Calculated properties

Within r2SCAN+U, Ca2NiCoO6 (I4/m) is found to have a plasma frequency of 2.40 eV, a rms Fermi velocity of 3.62 ×10⁵ m/s, a resistivity times mean free path of 34.0 ×10⁻¹⁶ Ω m², a lowest plasma frequency of 1.72 eV, a highest plasma frequency of 3.37 eV and a resistivity times mean free path along best axis of 20.7 ×10⁻¹⁶ Ω m².

Within r2SCAN, MnFeRh4Ga2 (P4/mmm) is found to have a plasma frequency of 4.03 eV, a rms Fermi velocity of 8.34 ×10⁵ m/s, a resistivity times mean free path of 26.9 ×10⁻¹⁶ Ω m², a lowest plasma frequency of 3.92 eV, a highest plasma frequency of 4.08 eV and a resistivity times mean free path along best axis of 25.8 ×10⁻¹⁶ Ω m².

Within r2SCAN+rVV10, BaBi5 (Cmmm) is found to have a plasma frequency of 4.88 eV, a rms Fermi velocity of 7.66 ×10⁵ m/s, a resistivity times mean free path of 17.0 ×10⁻¹⁶ Ω m², a lowest plasma frequency of 4.11 eV, a highest plasma frequency of 5.47 eV and a resistivity times mean free path along best axis of 14.0 ×10⁻¹⁶ Ω m².

Within r2SCAN, YbFe2P2 (I4/mmm) is found to have a plasma frequency of 3.05 eV, a rms Fermi velocity of 2.90 ×10⁵ m/s, a resistivity times mean free path of 15.9 ×10⁻¹⁶ Ω m², a lowest plasma frequency of 2.97 eV, a highest plasma frequency of 3.21 eV and a resistivity times mean free path along best axis of 14.6 ×10⁻¹⁶ Ω m².

Within r2SCAN+rVV10, Ti2AsSe2 (R-3m) is found to have a plasma frequency of 3.08 eV, a rms Fermi velocity of 3.86 ×10⁵ m/s, a resistivity times mean free path of 21.1 ×10⁻¹⁶ Ω m², a lowest plasma frequency of 1.50 eV, a highest plasma frequency of 3.62 eV and a resistivity times mean free path along best axis of 15.5 ×10⁻¹⁶ Ω m².

Sr2SnBi4 (I4/mmm) was studied in r2SCAN+rVV10, where its plasma frequency equals 5.99 eV, its rms Fermi velocity equals 10.2 ×10⁵ m/s, its resistivity times mean free path equals 14.7 ×10⁻¹⁶ Ω m², its lowest plasma frequency equals 4.09 eV, its highest plasma frequency equals 6.75 eV and its resistivity times mean free path along best axis equals 12.0 ×10⁻¹⁶ Ω m².

Pd7SnSb2Te2 (I4/mmm) was studied in r2SCAN, where its plasma frequency equals 4.43 eV, its rms Fermi velocity equals 6.39 ×10⁵ m/s, its resistivity times mean free path equals 18.9 ×10⁻¹⁶ Ω m², its lowest plasma frequency equals 1.65 eV, its highest plasma frequency equals 5.30 eV and its resistivity times mean free path along best axis equals 13.7 ×10⁻¹⁶ Ω m².

Sr2InGeSe5 (Cmc21) was studied in r2SCAN+rVV10, where its plasma frequency equals 2.17 eV, its rms Fermi velocity equals 7.89 ×10⁵ m/s, its resistivity times mean free path equals 86.1 ×10⁻¹⁶ Ω m², its lowest plasma frequency equals 0.63 eV, its highest plasma frequency equals 3.62 eV and its resistivity times mean free path along best axis equals 32.5 ×10⁻¹⁶ Ω m².

Within r2SCAN, Pt15AgZn4 (P4/mmm) is found to have a plasma frequency of 5.24 eV, a rms Fermi velocity of 4.33 ×10⁵ m/s, a resistivity times mean free path of 8.87 ×10⁻¹⁶ Ω m², a lowest plasma frequency of 4.89 eV, a highest plasma frequency of 5.41 eV and a resistivity times mean free path along best axis of 8.17 ×10⁻¹⁶ Ω m².

V2Rh3Ir3 (Amm2) was studied in r2SCAN, where its plasma frequency equals 4.82 eV, its rms Fermi velocity equals 5.28 ×10⁵ m/s, its resistivity times mean free path equals 11.6 ×10⁻¹⁶ Ω m², its lowest plasma frequency equals 4.73 eV, its highest plasma frequency equals 4.98 eV and its resistivity times mean free path along best axis equals 10.2 ×10⁻¹⁶ Ω m².

Ti9Nb4Al11 (Cmmm) was studied in r2SCAN, where its plasma frequency equals 2.73 eV, its rms Fermi velocity equals 3.04 ×10⁵ m/s, its resistivity times mean free path equals 21.9 ×10⁻¹⁶ Ω m², its lowest plasma frequency equals 2.25 eV, its highest plasma frequency equals 3.30 eV and its resistivity times mean free path along best axis equals 15.8 ×10⁻¹⁶ Ω m².

Within r2SCAN, Ta3Ru2Rh (P4/mmm) is found to have a plasma frequency of 5.02 eV, a rms Fermi velocity of 5.01 ×10⁵ m/s, a resistivity times mean free path of 10.8 ×10⁻¹⁶ Ω m², a lowest plasma frequency of 3.04 eV, a highest plasma frequency of 5.76 eV and a resistivity times mean free path along best axis of 8.23 ×10⁻¹⁶ Ω m².

Within r2SCAN, Sr4In2N (I41/amd) is found to have a plasma frequency of 2.05 eV, a rms Fermi velocity of 3.22 ×10⁵ m/s, a resistivity times mean free path of 41.3 ×10⁻¹⁶ Ω m², a lowest plasma frequency of 1.07 eV, a highest plasma frequency of 2.39 eV and a resistivity times mean free path along best axis of 29.9 ×10⁻¹⁶ Ω m².

Within r2SCAN, TbCuPb (P63mc) is found to have a plasma frequency of 1.98 eV, a rms Fermi velocity of 5.28 ×10⁵ m/s, a resistivity times mean free path of 75.4 ×10⁻¹⁶ Ω m², a lowest plasma frequency of 1.33 eV, a highest plasma frequency of 2.23 eV and a resistivity times mean free path along best axis of 61.9 ×10⁻¹⁶ Ω m².

Within r2SCAN+rVV10, Te3Se (Im-3m) is found to have a plasma frequency of 10.22 eV, a rms Fermi velocity of 14.7 ×10⁵ m/s and a resistivity times mean free path of 7.03 ×10⁻¹⁶ Ω m².

Within r2SCAN, V8Ga (I4/mmm) is found to have a plasma frequency of 3.10 eV, a rms Fermi velocity of 2.24 ×10⁵ m/s, a resistivity times mean free path of 12.3 ×10⁻¹⁶ Ω m², a lowest plasma frequency of 2.32 eV, a highest plasma frequency of 4.25 eV and a resistivity times mean free path along best axis of 6.85 ×10⁻¹⁶ Ω m².

Y3Rh9Sn3Si2 (P-62m) was studied in r2SCAN, where its plasma frequency equals 2.38 eV, its rms Fermi velocity equals 4.43 ×10⁵ m/s, its resistivity times mean free path equals 42.3 ×10⁻¹⁶ Ω m², its lowest plasma frequency equals 1.34 eV, its highest plasma frequency equals 3.66 eV and its resistivity times mean free path along best axis equals 18.9 ×10⁻¹⁶ Ω m².

ZrNi4Al8 (I4/mmm) was studied in r2SCAN, where its plasma frequency equals 3.92 eV, its rms Fermi velocity equals 4.23 ×10⁵ m/s, its resistivity times mean free path equals 15.0 ×10⁻¹⁶ Ω m², its lowest plasma frequency equals 3.83 eV, its highest plasma frequency equals 4.10 eV and its resistivity times mean free path along best axis equals 13.1 ×10⁻¹⁶ Ω m².

Ba2RhPdGe (P4/nmm) was studied in r2SCAN, where its plasma frequency equals 2.27 eV, its rms Fermi velocity equals 3.98 ×10⁵ m/s, its resistivity times mean free path equals 39.3 ×10⁻¹⁶ Ω m², its lowest plasma frequency equals 1.23 eV, its highest plasma frequency equals 2.64 eV and its resistivity times mean free path along best axis equals 29.1 ×10⁻¹⁶ Ω m².

Within r2SCAN, Ni2Ta11Se8 (Pnnm) is found to have a plasma frequency of 1.88 eV, a rms Fermi velocity of 2.05 ×10⁵ m/s, a resistivity times mean free path of 33.1 ×10⁻¹⁶ Ω m², a lowest plasma frequency of 0.97 eV, a highest plasma frequency of 2.94 eV and a resistivity times mean free path along best axis of 14.7 ×10⁻¹⁶ Ω m².

Fe4Ni3Pt4 (Immm) was studied in r2SCAN, where its plasma frequency equals 5.21 eV, its rms Fermi velocity equals 4.57 ×10⁵ m/s, its resistivity times mean free path equals 10.7 ×10⁻¹⁶ Ω m², its lowest plasma frequency equals 4.04 eV, its highest plasma frequency equals 6.34 eV and its resistivity times mean free path along best axis equals 6.42 ×10⁻¹⁶ Ω m².

Within r2SCAN, Pd2Zn3Al (C2/c) is found to have a plasma frequency of 6.17 eV, a rms Fermi velocity of 9.48 ×10⁵ m/s, a resistivity times mean free path of 12.7 ×10⁻¹⁶ Ω m², a lowest plasma frequency of 4.90 eV, a highest plasma frequency of 6.74 eV and a resistivity times mean free path along best axis of 10.9 ×10⁻¹⁶ Ω m².

Hf4SnS8 (R-3m) was studied in r2SCAN, where its plasma frequency equals 2.81 eV, its rms Fermi velocity equals 4.48 ×10⁵ m/s, its resistivity times mean free path equals 28.9 ×10⁻¹⁶ Ω m², its lowest plasma frequency equals 0.51 eV, its highest plasma frequency equals 3.42 eV and its resistivity times mean free path along best axis equals 19.5 ×10⁻¹⁶ Ω m².

Pd7InBi2As2 (C2/m) was studied in r2SCAN, where its plasma frequency equals 4.12 eV, its rms Fermi velocity equals 5.40 ×10⁵ m/s, its resistivity times mean free path equals 17.3 ×10⁻¹⁶ Ω m², its lowest plasma frequency equals 2.41 eV, its highest plasma frequency equals 4.78 eV and its resistivity times mean free path along best axis equals 13.4 ×10⁻¹⁶ Ω m².

Within r2SCAN, CuTi4N2S (P-6m2) is found to have a plasma frequency of 3.27 eV, a rms Fermi velocity of 2.88 ×10⁵ m/s, a resistivity times mean free path of 14.6 ×10⁻¹⁶ Ω m², a lowest plasma frequency of 2.60 eV, a highest plasma frequency of 3.56 eV and a resistivity times mean free path along best axis of 12.6 ×10⁻¹⁶ Ω m².

Within r2SCAN, Y5Tl3 (P63/mcm) is found to have a plasma frequency of 1.67 eV, a rms Fermi velocity of 1.74 ×10⁵ m/s, a resistivity times mean free path of 35.3 ×10⁻¹⁶ Ω m², a lowest plasma frequency of 1.60 eV, a highest plasma frequency of 1.79 eV and a resistivity times mean free path along best axis of 30.5 ×10⁻¹⁶ Ω m².

Within r2SCAN, K2Ga2Sn (I4/mmm) is found to have a plasma frequency of 1.80 eV, a rms Fermi velocity of 4.13 ×10⁵ m/s, a resistivity times mean free path of 67.0 ×10⁻¹⁶ Ω m², a lowest plasma frequency of 1.41 eV, a highest plasma frequency of 2.39 eV and a resistivity times mean free path along best axis of 43.7 ×10⁻¹⁶ Ω m².

CaLaPd2Ge4 (Amm2) was studied in r2SCAN, where its plasma frequency equals 4.63 eV, its rms Fermi velocity equals 6.69 ×10⁵ m/s, its resistivity times mean free path equals 15.9 ×10⁻¹⁶ Ω m², its lowest plasma frequency equals 2.79 eV, its highest plasma frequency equals 5.64 eV and its resistivity times mean free path along best axis equals 10.6 ×10⁻¹⁶ Ω m².

Within r2SCAN, ScMnRuSi2 (I-4m2) is found to have a plasma frequency of 3.79 eV, a rms Fermi velocity of 5.08 ×10⁵ m/s, a resistivity times mean free path of 19.0 ×10⁻¹⁶ Ω m², a lowest plasma frequency of 3.62 eV, a highest plasma frequency of 4.11 eV and a resistivity times mean free path along best axis of 17.5 ×10⁻¹⁶ Ω m².

Within r2SCAN+rVV10, BaIn2Sb (P4mm) is found to have a plasma frequency of 2.96 eV, a rms Fermi velocity of 7.10 ×10⁵ m/s, a resistivity times mean free path of 40.8 ×10⁻¹⁶ Ω m², a lowest plasma frequency of 0.88 eV, a highest plasma frequency of 3.57 eV and a resistivity times mean free path along best axis of 28.3 ×10⁻¹⁶ Ω m².

Within r2SCAN, Ca3Al2Ge3 (Cmcm) is found to have a plasma frequency of 0.47 eV, a rms Fermi velocity of 2.33 ×10⁵ m/s, a resistivity times mean free path of 582 ×10⁻¹⁶ Ω m², a lowest plasma frequency of 0.38 eV, a highest plasma frequency of 0.59 eV and a resistivity times mean free path along best axis of 360 ×10⁻¹⁶ Ω m².

CsAg5F8 (C2/m) was studied in r2SCAN, where its plasma frequency equals 0.66 eV, its rms Fermi velocity equals 1.08 ×10⁵ m/s, its resistivity times mean free path equals 130 ×10⁻¹⁶ Ω m², its lowest plasma frequency equals 0.24 eV, its highest plasma frequency equals 0.92 eV and its resistivity times mean free path along best axis equals 61.0 ×10⁻¹⁶ Ω m².